Simulation summary

Task: estimate the r²SCAN result for TiNbNi2 (P21/c).
Answer: magnetization M 0.00 μ_B/atom

Q: What does r²SCAN give for ordered Na<sub>0.5</sub>Li<sub>0.5</sub>TiHF<sub>6</sub> (C2/c)?
A: The shear modulus μ is 19 GPa and the modulus of elasticity in tension is 46 GPa.

Q: What does HSE06 give for BaBeSiO<sub>4</sub> (P6<sub>3</sub>)?
A: The calculated minimum direct band gap is 6.65 eV.

Task: estimate the r2SCAN+rVV10 result for Bi<sub>2</sub>ZnFeTe<sub>5</sub> (C2/m).
Answer: enthalpy of formation -0.14 eV per atom

Task: estimate the r²SCAN result for Ba<sub>2</sub>Bi<sub>2</sub>OSe<sub>4</sub> (C2/m).
Answer: cell volume per atom 30.9 A^3/atom

Q: What does r2SCAN+U give for HgNiO<sub>2</sub> (R-3m)?
A: The site magnetic moment (max.) is 1.69 μ_B, the magnetization is 0.00 T and the magnetic energy difference ΔE = E<sub>other</sub> − E<sub>FM</sub> (lowest-energy other order) is -14.3 meV per magnetic atom.

Task: estimate the r2SCAN+rVV10 result for CrNbRuSe6 (Cm) (remark: the magnetic order is undecided).
Answer: site magnetic moment (max.) 2.37 μ_B, magnetization 0.00 T, Fermi-level spin polarization magnitude 0.00 % and magnetic energy difference ΔE = E<sub>other</sub> − E<sub>FM</sub> (lowest-energy other order) -3 meV per magnetic atom

Q: What does r2SCAN+U give for CrNbVO<sub>6</sub> (P4<sub>2</sub>nm)?
A: The density is 5.13 g cm⁻³ and the decomposition energy (negative if stable) is 7 meV per atom.

Task: estimate the r²SCAN result for Mn<sub>4</sub>OsIrPd<sub>4</sub> (Amm2).
Answer: shear modulus μ 67 GPa and modulus of elasticity in tension 177 GPa

Task: estimate the r²SCAN result for Ti<sub>2</sub>SiC (P6<sub>3</sub>/mmc).
Answer: bulk elastic modulus 175 GPa

Q: What does GGA-PBEsol give for the (221) surface of CaNiPd2 (P4/mmm)?
A: The work function φ is 3.52 eV.

Q: What does r²SCAN give for Al2(CN2)3 (R-3c)?
A: The magnetization M is 0.00 μ_B/atom.